We ran RPBE//rev-vdW-DF2 on NbCl5 (space group C2/m) (remark: not checked against measurements; has imaginary modes) and found that its enthalpy of formation at 298 K from solid Nb and Cl$_{2}$ gas at 1 bar (harmonic approximation) is -1.190 eV/atom. We ran optB88-vdW//rev-vdW-DF2 on Ir$_{2}$Si (space group Pnma) and found that its Δ$_{f}$H at T = 298 K within the harmonic approximation is -0.389 eV/atom. When O3-nickel(IV) oxide is calculated with r2SCAN+rVV10//rev-vdW-DF2 (remark: not checked against measurements), the enthalpy of formation at 298 K from solid Ni and O$_{2}$ gas at 1 bar (harmonic approximation) is -0.892 eV/atom. We ran rev-vdW-DF2 on triclinic tungstic oxide (space group P$\bar{1}$) (remark: not checked against measurements; has imaginary modes) and found that its enthalpy of formation at 298 K from solid W and O$_{2}$ gas at 1 bar (harmonic approximation) is -2.260 eV/atom. We ran RPBE//rev-vdW-DF2 on α-vanadia (remark: not checked against measurements; has imaginary modes) and found that its enthalpy of formation at 298 K from solid V and O$_{2}$ gas at 1 bar (harmonic approximation) is -2.137 eV/atom. When trizirconium tetranitride (space group Pnma) is calculated with optB88-vdW//rev-vdW-DF2 (remark: not checked against measurements), the enthalpy of formation at 298 K from solid Zr and N$_{2}$ gas at 1 bar (harmonic approximation) is -1.776 eV/atom. When WB4 (space group P63/mmc) is calculated with rev-vdW-DF2 (remark: not checked against measurements), the Δ$_{f}$H at T = 298 K within the harmonic approximation is -0.247 eV/atom. We ran r2SCAN+rVV10//rev-vdW-DF2 on nickel disilicide (space group Fm$\bar{3}$m) and found that its Δ$_{f}$H at T = 298 K within the harmonic approximation is -0.361 eV/atom. We ran optB88-vdW//rev-vdW-DF2 on Ti$_{8}$C$_{5}$ (space group R$\bar{3}$m) (remark: not checked against measurements) and found that its Δ$_{f}$H at T = 298 K within the harmonic approximation is -0.815 eV/atom. When WOI$_{3}$ (space group Pnnm) is calculated with optB88-vdW//rev-vdW-DF2 (remark: not checked against measurements; open d shells are described poorly without a U), the enthalpy of formation at 298 K, harmonic phonons, from solid W with O$_{2}$ gas at 1 bar and I2 gas at 1 bar is -1.018 eV/atom. We ran rev-vdW-DF2 on tetragonal ZnNi (remark: not checked against measurements) and found that its Δ$_{f}$H at T = 298 K within the harmonic approximation is -0.260 eV/atom. We ran r2SCAN+rVV10//rev-vdW-DF2 on hexagonal pentatitanium trisilicide and found that its Δ$_{f}$H at T = 298 K within the harmonic approximation is -0.831 eV/atom. When cuprous iodide (space group P6$_{3}$mc) is calculated with r2SCAN+rVV10//rev-vdW-DF2 (remark: not checked against measurements), the enthalpy of formation at 298 K from solid Cu and I2 gas at 1 bar (harmonic approximation) is -0.376 eV/atom. When molybdenum(III) bromide (space group P6$_{3}$/mcm) is calculated with r2SCAN+rVV10//rev-vdW-DF2 (remark: not checked against measurements; has imaginary modes; open d shells are described poorly without a U), the enthalpy of formation at 298 K from solid Mo and Br$_{2}$ gas at 1 bar (harmonic approximation) is -0.991 eV/atom. When RuP$_{3}$ (space group P$\bar{1}$) is calculated with optB88-vdW//rev-vdW-DF2 (remark: not checked against measurements), the harmonic formation enthalpy at 298 K relative to solid Ru and black P is -0.512 eV/atom. We ran rev-vdW-DF2 on tetragonal pentatantalum trisilicide and found that its Δ$_{f}$H at T = 298 K within the harmonic approximation is -0.581 eV/atom. When MoP2 (space group Cmc21) is calculated with rev-vdW-DF2 (remark: not checked against measurements), the harmonic formation enthalpy at 298 K relative to solid Mo and black P is -0.553 eV/atom. We ran rev-vdW-DF2 on dicobalt silicide (space group Pnma) (remark: a lower electronic state may exist) and found that its Δ$_{f}$H at T = 298 K within the harmonic approximation is -0.435 eV/atom. We ran optB88-vdW//rev-vdW-DF2 on hexagonal cuprous phosphide (remark: not checked against measurements) and found that its harmonic formation enthalpy at 298 K relative to solid Cu and black P is 0.010 eV/atom. When iridium(IV) fluoride (space group Fdd2) is calculated with r2SCAN+rVV10//rev-vdW-DF2 (remark: not checked against measurements; open d shells are described poorly without a U), the enthalpy of formation at 298 K from solid Ir and F$_{2}$ gas at 1 bar (harmonic approximation) is -1.577 eV/atom. We ran RPBE//rev-vdW-DF2 on V$_{3}$P (space group P4$_{2}$/n) (remark: not checked against measurements) and found that its harmonic formation enthalpy at 298 K relative to solid V and black P is -0.663 eV/atom. We ran optB88-vdW//rev-vdW-DF2 on pentaniobium trisilicide (space group I4/mcm) and found that its Δ$_{f}$H at T = 298 K within the harmonic approximation is -0.589 eV/atom. We ran optB88-vdW//rev-vdW-DF2 on Zr$_{2}$P (space group Cmmm) (remark: not checked against measurements) and found that its harmonic formation enthalpy at 298 K relative to solid Zr and black P is -1.105 eV/atom. We ran rev-vdW-DF2 on MoOF4 (space group P21/c) (remark: not checked against measurements; has imaginary modes) and found that its enthalpy of formation at 298 K, harmonic phonons, from solid Mo with O$_{2}$ gas at 1 bar and F$_{2}$ gas at 1 bar is -2.498 eV/atom. When γ-titanium monohydride (space group P4$_{2}$/mmc) is calculated with rev-vdW-DF2 (remark: not checked against measurements), the enthalpy of formation at 298 K from solid Ti and H$_{2}$ gas at 1 bar (harmonic approximation) is -0.352 eV/atom. We ran optB88-vdW//rev-vdW-DF2 on Ta$_{3}$Si (space group P4$_{2}$/n) and found that its Δ$_{f}$H at T = 298 K within the harmonic approximation is -0.370 eV/atom. We ran rev-vdW-DF2 on molybdenum dioxydibromide (space group Cc) (remark: not checked against measurements; has imaginary modes) and found that its enthalpy of formation at 298 K, harmonic phonons, from solid Mo with O$_{2}$ gas at 1 bar and Br$_{2}$ gas at 1 bar is -1.470 eV/atom. When molybdenum monophosphide (space group P$\bar{6}$m2) is calculated with r2SCAN+rVV10//rev-vdW-DF2 (remark: not checked against measurements), the harmonic formation enthalpy at 298 K relative to solid Mo and black P is -0.724 eV/atom. When Nb$_{5}$B$_{6}$ (space group Cmmm) is calculated with optB88-vdW//rev-vdW-DF2 (remark: not checked against measurements), the Δ$_{f}$H at T = 298 K within the harmonic approximation is -0.754 eV/atom. When Pd6P (space group P21/c) is calculated with RPBE//rev-vdW-DF2 (remark: not checked against measurements; counts from a falsely ferromagnetic state of an element), the harmonic formation enthalpy at 298 K relative to solid Pd and black P is -0.322 eV/atom. We ran r2SCAN+rVV10//rev-vdW-DF2 on W3O8 (space group Pbam) (remark: not checked against measurements) and found that its enthalpy of formation at 298 K from solid W and O$_{2}$ gas at 1 bar (harmonic approximation) is -2.274 eV/atom. When Ir2Zn11 (space group I-43m) is calculated with RPBE//rev-vdW-DF2 (remark: not checked against measurements), the Δ$_{f}$H at T = 298 K within the harmonic approximation is -0.183 eV/atom.